## cubic diamond (C), Be-vacancy complex (Be$_{\mathrm{C}}$–V$_{\mathrm{C}}$), charge +1, spin 1/2, about Cs symmetry, nucleus: C with 3 C at 1.50 to 1.51 Å, 4.1 Å from the atom with the most spin
r2SCAN on HSE06 geometries results
remark: may not be the lowest state of this charge; in a test radical the isotropic part was over 25% off the all-electron value
isotropic ¹³C hyperfine coupling constant: 96.8 MHz
dipolar part of the ¹³C hyperfine interaction, (A∥ − A$_{iso}$)/2: 30.4 MHz

## intermediate of the gas-phase ligand exchange Ti(N(CH3)2)4 + SiH2Cl2 → TiH(N(CH3)2)3 + SiHCl2N(CH3)2, S = 0, new bonds formed and old bonds not yet broken
ωB97M-V//ωB97X-D3(BJ) results
remark: not checked against measurements
enthalpy relative to the separated reactants at 298 K: -12.6 kJ/mol

## GaAs:Ca (F-43m, N_Ca = 6.9×10²⁰ cm⁻³, 3.12% of Ga sites), neutral dopants in a periodic supercell, undoped r2SCAN lattice parameters
r2SCAN results
mean normal strain (ε$_{xx}$ + ε$_{yy}$ + ε$_{zz}$)/3 on freeing the cell: 0.507 %
(Δa/a)/N$_{dopant}$: 7.38 Å^3

## clean bixbyite Y$_{2}$O$_{3}$(111) surface, C atom (in CH3O; bonded to 3 H and O) of reacted MeOH (split into CH3O (on Y) and H (on O)), areal coverage of 0.52 per square nanometer
PBEsol ΔSCF on r2SCAN+rVV10 geometries results
remark: not checked against measurements; other products may be lower
C 1s BE shift referenced to C with 3 H and one O as bonded neighbours in methanol vapour: -1.28 eV

## GaP, defect pair of a missing P atom and H in an interstitial position (V$_{\mathrm{P}}$–H$_{\mathrm{i}}$), C3v-symmetric defect, net charge +2
HSE06 at r2SCAN's lattice results
H–Ga bond length at the defect (64-site supercell, single k-point): 1.633 Å

## 2-atom niobium cluster supported on bare β-Si$_{3}$N$_{4}$(0001), lowest-energy geometry found, no chemical reaction with the support
r2SCAN+rVV10 results
remark: this method missed its lab check; an atom lies within the surface; rests on an intact structure that is metastable against reacting with the surface; the surface is metastable, as it has a lower form
cluster binding energy per atom vs. separated adatoms on the surface (positive = bound): -0.35 eV
energy cost of splitting off one atom as an isolated adatom: -0.69 eV

## cubic ZnS, substitutional Sn impurity at the Zn site (Sn$_{\mathrm{Zn}}$), minimum-energy configuration at every charge state
HSE06 results
remark: not checked against measurements
Ω$_{rel}$ for q = +1 with E$_{F}$ at the valence-band maximum: 18.9 Å^3
relaxation volume in charge state +1 with the Fermi level at the conduction band minimum: 29.0 Å^3
gradient of formation energy against tensile biaxial strain, (001) plane, charge +1, p-type limit (E$_{F}$ at VBM): -73 meV/%
first derivative of the defect formation energy with respect to tensile strain, [110] uniaxial stress, q = +1, Fermi level pinned at the top of the valence band: -37 meV/%

## interstitial H in amorphous In-Si-Zn oxide (In:Si:Zn = 3:1:2), mean over sites
r2SCAN results
remark: a learned potential made the glass; not checked against measurements; the RPA puts such levels lower in energy
E$_{CBM}$ − ε(+1/-1) (hydride only for q = -1): -0.95 eV

## tetragonal (P42/nmc) ZrO2 with Ho on 6.25% of the cation sites and compensating vacancies on 1.56% of the O sites, stress-free, one quasi-random Zr30Ho2O63 cell
PBEsol results
remark: the same calculation in r2SCAN+rVV10 missed its lab check
relative energy (polar Pca2_1 phase = 0): -2.1 meV per formula unit

## the gas-phase protolysis SiCl3OCH3 + CH3OH → SiCl2(OCH3)2 + HCl
ωB97M-V//ωB97X-D3(BJ) results
Δ$_{r}$H(298 K): -28.0 kJ/mol
Gibbs free energy change for the reaction at 100 °C and 1 bar: -18.0 kJ/mol
Gibbs free energy change for the reaction at 200 °C and 1 bar: -14.9 kJ/mol
Gibbs free energy change for the reaction at 300 °C and 1 bar: -11.8 kJ/mol
Gibbs free energy change for the reaction at 400 °C and 1 bar: -8.7 kJ/mol

## BN [F-43m], S on N's site next to a vacancy of B, charge -1, spin 1/2, about C3v symmetry, nucleus: N with 4 B at 1.55 to 1.60 Å, 4.81 Å from the atom with the most spin, mean of 3 alike
r2SCAN on HSE06 geometries results
remark: in a test radical the isotropic part was over 25% off the all-electron value
isotropic part of the nitrogen-14 hyperfine tensor: 3.94 MHz
axial part b of the ¹⁴N hyperfine interaction (A∥ = a$_{iso}$ + 2b): 0.87 MHz

## amorphous HfO$_{2}$ on an amorphous InGa$_{3}$Zn$_{2}$O$_{8}$ substrate, O atom (bonded to 1 H at 0.97 Å, 1 Ga at 1.95 Å, 1 Hf at 2.25 Å and 1 In at 2.29 Å; bonded to the added H; 2.0 Å into the amorphous InGa3Zn2O8 from the interface) at a Ga vacancy with added 3 H (charge 0; 2.5 Å into the amorphous InGa3Zn2O8 from the interface) in a stack
PBEsol ΔSCF on HSE06 geometries results
remark: atoms' shifts narrowly missed their lab check; one small model of the interface
O 1s binding energy shift with respect to the same atom without the defect: 1.02 eV
contribution of initial-state effects to the oxygen 1s XPS shift compared with the same atom without the defect: 0.39 eV
core-hole screening contribution to the O 1s shift with respect to the same atom in the absence of the defect: 0.63 eV

## otherwise adsorbate-free GaN(10-10) slab with an applied in-plane strain of +1.5%, reaction NH3(g) + CH3* → NH2* + CH4(g) (exchange with a surface group; the molecule's H atom bonds to the surface group's C atom, and the rest of the molecule stays on the surface) at a surface Ga atom, H on an adjacent N, 1.35 nm² surface cell
r2SCAN+rVV10 results
ZPE contribution to the surface reaction barrier E$_{a}$, referenced to the adsorbed reactant: -0.16 eV
ΔZPE of the transition state relative to the separated reactants: -0.03 eV
ZPE correction to the adsorption energy of the unreacted adsorbed state: 0.13 eV
ZPE contribution to the overall reaction energy, with reactants and products both at infinite separation: 0.03 eV

## wurtzite-phase AlN (0001) layer between two grounded Ru (0001) contacts, 8 cation planes thick, hcp Ru strained to fit the film, abrupt single-domain model, with 1/3 H added for each outermost cation at its top interface, polarized away from the top interface
r2SCAN+rVV10 results
remark: not checked against measurements; includes any change in the interface's reconstruction
change in total energy upon H addition to the stoichiometric interface, vs. H$_{2}$ at 0 K, uncorrected: 0.33 eV per H added

## m-ZrO$_{2}$, substitutional Cu impurity at the Zr site (Cu$_{\mathrm{Zr}}$), spin state with total moment 1 μB for defect charge -2 and 0 μB for defect charge -3
DD-r2SCAN results
generalised configuration coordinate offset ΔQ between the -2 and -3 charge states: 2.33 amu^½ Å
peak atomic displacement for the -2/-3 charge-state pair: 0.28 Å

## one hafnium atom on free-standing monolayer 1H-MoSe$_{2}$ with oxygen in place of one selenium of the upper face, at the top of the penetration barrier
r2SCAN+rVV10 results
remark: the highest hop lies on one face, not in the crossing
structural deformation energy of the sheet: 3.48 eV